Simulation summary

Crystal	Case	Method	Remark	Result
gaseous Ru(iPr-amd)3	iPr-amd: N,N'-diisopropylacetamidinato	ωB97M-V//PBE0-D3(BJ)	-	ground-state multiplicity 2
gaseous V(SH)⁻	anion of: (sulfanyl)vanadium	ωB97M-V//ωB97X-D3(BJ)	-	ground-state spin multiplicity (2S + 1) 4
gaseous As(tBu)⁺	rearranged, cation of: (tert-butyl)arsenic	ωB97M-V//ωB97X-D3(BJ)	-	ground-state spin multiplicity (2S + 1) 2
gaseous Si(OH)⁻	anion of: hydroxosilicon	ωB97M-V//ωB97X-D3(BJ)	-	ground-state spin multiplicity (2S + 1) 3
gaseous Fe(PF3)2⁺	cation of: bis(trifluorophosphine)iron	ωB97M-V//ωB97X-D3(BJ)	-	ground-state spin multiplicity (2S + 1) 4
gaseous IrBr(CO)3	name: bromotricarbonyliridium	ωB97M-V//ωB97X-D3(BJ)	-	ground-state spin multiplicity (2S + 1) 1
gaseous IrF(NH2)⁺	cation of: amidofluoroiridium	ωB97M-V//ωB97X-D3(BJ)	-	ground-state spin multiplicity (2S + 1) 3
gaseous Sc(SH)2⁺	cation of: bis(sulfanyl)scandium	ωB97M-V//ωB97X-D3(BJ)	-	ground-state spin multiplicity (2S + 1) 1
gaseous WF4	name: tungsten tetrafluoride	ωB97M-V//ωB97X-D3(BJ)	-	ground-state spin multiplicity (2S + 1) 1
gaseous BH	-	ωB97M-V//PBE0-D3(BJ)	-	ground-state multiplicity 1
gaseous SiEtF	name: ethylfluorosilicon	ωB97M-V//ωB97X-D3(BJ)	-	ground-state spin multiplicity (2S + 1) 1
gaseous AlCpH⁻	rearranged, anion of: (cyclopentadienyl)hydridoaluminium	ωB97M-V//ωB97X-D3(BJ)	-	ground-state spin multiplicity (2S + 1) 1
gaseous NbMe3⁻	anion of: trimethylniobium	ωB97M-V//ωB97X-D3(BJ)	-	ground-state spin multiplicity (2S + 1) 4
gaseous PI	-	ωB97M-V//PBE0-D3(BJ)	-	ground-state multiplicity 3
gaseous RuFCl2⁻	anion of: dichlorofluororuthenium	ωB97M-V//ωB97X-D3(BJ)	-	ground-state spin multiplicity (2S + 1) 5
gaseous InH(OiPr)⁺	cation of: hydrido(isopropoxo)indium	ωB97M-V//ωB97X-D3(BJ)	-	ground-state spin multiplicity (2S + 1) 1
gaseous GaMe(iPr)⁻	anion of: isopropyl(methyl)gallium	ωB97M-V//ωB97X-D3(BJ)	-	ground-state spin multiplicity (2S + 1) 1
gaseous Nb(OMe)2	name: dimethoxoniobium	ωB97M-V//ωB97X-D3(BJ)	-	ground-state spin multiplicity (2S + 1) 4
gaseous PdO2⁺	cation of: palladium dioxide	ωB97M-V//ωB97X-D3(BJ)	spin-contaminated	ground-state spin multiplicity (2S + 1) 2
gaseous InCl(PH3)	name: chloro(phosphine)indium	ωB97M-V//ωB97X-D3(BJ)	-	ground-state spin multiplicity (2S + 1) 1
gaseous TaCl3(OH)⁻	anion of: trichloro(hydroxo)tantalum	ωB97M-V//ωB97X-D3(BJ)	spin-contaminated	ground-state spin multiplicity (2S + 1) 1
gaseous ZrCl2Br⁻	anion of: bromodichlorozirconium	ωB97M-V//ωB97X-D3(BJ)	a ground state's spin is unsure; spin-contaminated	ground-state spin multiplicity (2S + 1) 1
gaseous PtCl	-	ωB97M-V//PBE0-D3(BJ)	spin-orbit coupling is treated only roughly; the program warned about an electronic state	ground-state multiplicity 2
gaseous Rh(iPr-amd)⁺	cation of: (N,N'-diisopropylacetamidinato)rhodium	ωB97M-V//ωB97X-D3(BJ)	-	ground-state spin multiplicity (2S + 1) 2